crystal  symmetry  system  functional  remark  result
a-InGaZnO₄ (low density, 4.75 g/cc)  -  O atom (bonded to 2 In and 1 Zn at 2.00 to 2.09 Å), defect-free, quenched sample 6  r2SCAN with semicore states  such values missed their lab check; a learned potential made the glass  quadrupole coupling C_Q of ¹⁷O 4.75 MHz
shorted FeCAP made of (001)-oriented Pca21 Hf₀.₅Zr₀.₅O₂ and (111)-oriented, titanium-terminated TiN electrodes  -  8 cation planes thick, ordered alloy, rock-salt TiN strained to fit the film, abrupt single-domain model, polarization counted from cubic fluorite, polarized from bottom to top, with one O vacancy between cation planes 1 and 2 from the bottom, on a site that is threefold in the bulk, one per 79 Å², neutral cell, planes counted from the interface that the polarization points away from  r2SCAN+rVV10  not checked against measurements; the film became distorted at an interface  density of states at the Fermi level in cation plane 7 0.060 per eV per cation; density of states at the Fermi level in cation plane 8 0.33 per eV per cation
baddeleyite (ZrO₂)  -  N–H complex (N_O–Hᵢ), charge -1, spin 1/2, on the O site with 3 Zr at a mean 2.09 Å, about C1 symmetry, nucleus: Zr with 7 O at 2.03 to 2.28 Å, 3.35 Å from the atom with the most spin  DD-PBE0 on HSE06 geometries  hardly checked against measurements for such a metal; this charge is never the stable one; the orbital term is left out, and may be large; the isotropic part lacks core polarization  axial ⁹¹Zr hyperfine coupling b (A∥ = a + 2b) -1.81 MHz
Al₅Mo  R3̄c, No. 167  O interstitial (Oᵢ)  r2SCAN + defect scattering theory  not checked against measurements  residual resistivity in the dilute limit (averaged over directions) 21.8 μΩ cm per at.%; residual resistivity in the dilute limit (along a) 26.7 μΩ cm per at.%; residual resistivity in the dilute limit (along c) 11.9 μΩ cm per at.%
H-terminated Si(001)-(2×1) under +3.0% biaxial strain  -  neutral In atom on Si's site, 2.51 nm² cell  HSE06-D3(BJ)//r2SCAN+rVV10  r2SCAN+rVV10 missed its lab check  segregation energy from the ninth atomic layer to the second atomic layer (negative if favourable) -0.09 eV; segregation energy from the ninth atomic layer to the third atomic layer (under a dimer row) (negative if favourable) 0.28 eV; segregation energy from the ninth atomic layer to the fourth atomic layer (under a dimer row) (negative if favourable) 0.20 eV; segregation energy from the ninth atomic layer to the sixth atomic layer (negative if favourable) -0.02 eV; segregation energy from the ninth atomic layer to the top atomic layer, with that site's H gone to the gas as ½ H2 (negative if favourable) -0.62 eV
clean (110) facet of Mo  -  inhibitor layer of benzaldehyde (bound by benzaldehyde → C7H5O* + ½ H2), 1.54 nm² cell, 0.7 molecules per nm²  r2SCAN+rVV10  -  mean length of the O-Mo bonds to the surface 1.98 Å; mean length of the C-Mo bonds to the surface 2.38 Å; mean Bader charge of a molecule's largest adsorbed fragment -1.94 e; change in the cell's dipole moment from the uninhibited surface (positive if its positive end points outward) 0.25 e Å
[V(OH)(H₂O)₅]²⁺(aq) ⇌ [V(OH)₂(H₂O)₄]⁺(aq) + H⁺(aq)  -  -  ωB97M-V/SMD//B3LYP-D4 with 12 explicit outer waters  this method missed its lab check; the method's mean absolute error on like measurements is 1.6 log units  pKa at 25 °C 3.7; standard Gibbs energy of reaction at 25 °C 21.2 kJ/mol
4-layer stack of InSe in AbbA BccB CaaC BccB stacking  -  sites lettered from the bottom, anions in capitals  DFT (LDA)  not checked against measurements  lattice constant (fixed at the lone layer's) 3.951 Å; electrostatic potential step (vacuum above minus below) -10.7 mV; out-of-plane 2D polarization (positive upward) -0.095 pC/m
solid Ru(C12H27P)2(C3H5O3)2(CO)2 (C12H27P has SMILES CCCCP(CCCC)CCCC, C3H5O3 has SMILES COCC(=O)[O-])  -  molecular crystal, space group C2/c, 2 formula units per primitive cell  rev-vdW-DF2  this method missed its lab check on differences between like compounds; this functional's sublimation energies depend on the pseudopotentials  static sublimation energy (no vibrations) 225.6 kJ/mol; sublimation enthalpy at 298 K (estimated as the static energy minus 2RT) 220.7 kJ/mol; energy to separate the crystal into unrelaxed molecules 246.3 kJ/mol; energy change of a free molecule on relaxing from its shape in the crystal -20.7 kJ/mol
the reactant complex of the gas-phase abstraction Ru(EtCp)2 + H → Ru(cyclo[C(CHCH3)CHCHCHCH])(EtCp) + H2  -  doublet  ωB97M-V//ωB97X-D3(BJ)  not checked against measurements  enthalpy at 298 K relative to the separated reactants 1.0 kJ/mol
V_O–H complex near the a-Al₂O₃/a-InGaZnO₄ interface  -  2.0 Å into the amorphous Al2O3 from interface 2  DFT (r2SCAN)  one site in one model; the passivant doesn't stay bonded at the defect; this method missed its lab check  O-H bond length (charge state +3) 0.960 Å; harmonic O-H stretch wavenumber (charge state +3) 3833 cm-1; anharmonic O-H stretch wavenumber (charge state +3) 3664 cm-1; harmonic O-D stretch wavenumber (charge state +3) 2790 cm-1; anharmonic O-D stretch wavenumber (charge state +3) 2700 cm-1
O at the Rh/β-Si₃N₄ coincidence phase boundary, (111) plane of Rh against (0001) plane of β-Si₃N₄  -  one solute atom per 1.56 nm², matched at 25:3 surface cells, rotated by 30°, Si3N4 strained by 2% and 2%  RPBE  the same calculation in r2SCAN missed its lab check; an idealized interface, with no sites tried inside the Si3N4  Rice-Wang change in the work of separation per solute atom (negative if embrittling) (solute on the Rh fracture surface) -0.60 eV
amorphous SiO₂ with 4.1 OH per 100 Å² of surface  -  reaction O-H* + Ru(EtCp)(dmpd) → O-Ru(EtCp)* + Hdmpd (Ru(EtCp)(dmpd) = (2,4-dimethylpentadienyl)(ethylcyclopentadienyl)ruthenium) at a full inhibitor layer of bis(dimethylamino)dimethylsilane (bound by SiMe2(NMe2)2 + H* → SiC4H12N* + C2H7N; 2.1 per nm²), 1.45 nm² cell  rev-vdW-DF2//r2SCAN+rVV10  not checked against measurements; one patch of a glass that a learned potential made; the slab has a lower form  transition-state energy (relative to the separated reactants) 0.56 eV; activation barrier (from the adsorbed state) 1.33 eV; shift of the transition-state energy by the inhibitor (inhibited less uninhibited surface, each at its best site) 1.07 eV; reaction energy (from the separated reactants to the adsorbed products) 0.41 eV; reaction energy (from the separated reactants to the separated products) 1.80 eV
fluorinated rutile TiO2(110), with 5.2 terminal F and 5.2 bridging F per nm²  -  etch step *TiF + *O + HF(g) + HF(g) → *TiF-F + *O-H + HF(g) (HF splitting its H-F bond over TiF and O, with a second HF as the proton's relay), 1.15 nm² cell  rev-vdW-DF2//r2SCAN+rVV10  not checked against measurements; sensitive to the slab's thickness; the surface is metastable, as it has a lower form  co-adsorption energy of both molecules before reaction (negative if bound) -0.56 eV; reaction energy (from the separated reactants to the separated products) 0.73 eV; reaction energy (from the separated reactants to the adsorbed products, before desorption) 0.40 eV
2H-WSe₂  -  Cd incorporated on the W sublattice (CdW)  r2SCAN+rVV10 with HSE06 band edges  -  highest stable charge 1 e; lowest stable charge -2 e
complex formation step C₂H₃N₃ + [In(C₂H₃N₃)(H₂O)₅]³⁺ ⇌ [In(C₂H₃N₃)₂(H₂O)₄]³⁺ + H₂O in aqueous medium  -  ligand, in any protonation state: 1,2,4-triazole  LC-ωPBE-D3(BJ)/SMD//B3LYP-D4 with no outer waters  the same calculation in ωB97M-V/SMD missed its lab check; the method's mean absolute error on like measurements is 8.8 log units  log10 of the binding constant at 25 °C 2.1
Si(100)-(2×1):Cl with one Cl on each dimer atom  -  etch step (*O)2(*SiCl)SiCl + HCl(g) → (*O)2SiCl2 + *SiHCl (HCl breaking the Si-Si dimer bond; O inserted in two of its back bonds), 1.18 nm² cell  transition-state theory on ωB97M-V//r2SCAN+rVV10 with a CCSD(T) cluster correction  r2SCAN+rVV10 missed its lab check on barriers  log10 of the rate of crossing the barrier in s⁻¹ (from the gas at 1 Torr, per free site, 25 °C) -29.8; log10 of the rate of crossing the barrier in s⁻¹ (from the gas at 1 Torr, per free site, 250 °C) -15.8; log10 of the rate of crossing the barrier in s⁻¹ (from the gas at 1 Torr, per free site, 600 °C) -8.2; log10 of the rate constant of crossing the barrier in s⁻¹ (from the adsorbed state, 25 °C) -22.9
structural model 2 of SiO₂ on (001)-oriented Si  -  O atom (bonded to 2 Si at 1.62 Å with an angle of 171°; 2.2 Å from the defect's centre; 2.0 Å into the amorphous SiO2 from the interface) at an O vacancy (charge 0; 1.4 Å into the amorphous SiO2 from the interface) in a stack  r2SCAN ΔSCF on HSE06 geometries  atoms' shifts narrowly missed their lab check; one small model of the interface  core-level O 1s binding-energy shift (relative to the mean line inside the amorphous SiO2 without the defect) -0.41 eV
AlN (101̄0)  P6₃mc, No. 186  wurtzite structure, 18.8 Å slab, relaxed in the 1×1 cell, cut between atomic planes 1.79 Å apart, with Al and N outermost on both sides  DFT (r2SCAN)  may be a surface state  depth of the highest filled level below the vacuum level 6.00 eV
clean Si(001)-2×1, strained by +1.5% in its plane  -  reaction Ga (second layer) + Si (top layer) → Ga (top layer) + Si (second layer) (direct exchange between the top two layers; the two bonded atoms swap places directly, with no adatom or vacancy to help), 2.44 nm² cell  transition-state theory on r2SCAN+rVV10  not checked against measurements; a bare dimer is flat rather than buckled in some state; on this stretched face a flat dimer may be lower  log10 of the rate constant of crossing the barrier in s⁻¹ (400 °C) 2.1; log10 of the rate constant of crossing the barrier in s⁻¹ (600 °C) 4.7; log10 of the rate constant of crossing the barrier in s⁻¹ (800 °C) 6.3; log10 of the rate constant of crossing the barrier in s⁻¹ (1000 °C) 7.5
gaseous SiH(CF3)  -  name: hydrido(trifluoromethyl)silicon  ωB97M-V//ωB97X-D3(BJ)  -  Si 3p share of the orbital emptied by vertical ionization 50 %; Si 3s share of the orbital emptied by vertical ionization 23 %; F 2p share of the orbital emptied by vertical ionization 9 %; H 1s share of the orbital emptied by vertical ionization 6 %; C 2p share of the orbital emptied by vertical ionization 4 %; share of the orbital emptied by vertical ionization that lies outside the free atoms' occupied shells 5 %
4H-SiC  P63mc  interstitial O next to interstitial O, 4H polytype, charge -2  DFT (r2SCAN)  such values missed their lab check; the frozen core may make Si's shifts 10 to 20% too large  initial-state Si 2p binding-energy shift from the perfect crystal (one atom 1.3 Å from the defect's centre) -0.77 eV; initial-state Si 2p binding-energy shift from the perfect crystal (one atom 2.1 Å from the defect's centre) -0.82 eV; initial-state Si 2p binding-energy shift from the perfect crystal (mean over 2 atoms 2.7 Å from the defect's centre) -0.63 eV; initial-state Si 2p binding-energy shift from the perfect crystal (mean over 2 atoms 2.8 Å from the defect's centre) -0.83 eV; initial-state Si 2p binding-energy shift from the perfect crystal (one atom 3.2 Å from the defect's centre) -0.35 eV; initial-state Si 2p binding-energy shift from the perfect crystal (one atom 3.9 Å from the defect's centre) -0.86 eV
clean (0001) facet of Ru  -  reaction Ru(tmm)(CO)3 → Ru(tmm)(CO)3* (between the inhibitors; Ru(tmm)(CO)3 = tricarbonyl(trimethylenemethane)ruthenium) at a full inhibitor layer of (dimethylamino)trimethylsilane (bound by SiMe3(NMe2) → SiC5H14N* + ½ H2; 1.9 per nm²), 1.57 nm² cell  optB88-vdW//r2SCAN+rVV10  not checked against measurements; the inhibitors move aside, over an unknown barrier; the top may be a constrained point on the way into the layer  transition-state energy (relative to the separated reactants) 0.71 eV; activation barrier (from the adsorbed state) 1.10 eV
C15 Al₂Y  -  -  DFT (PBEsol)  not checked against measurements  electron-phonon coupling constant λ 0.395; transport electron-phonon coupling constant λ_tr 0.409; logarithmic average phonon energy ω_log 21.4 meV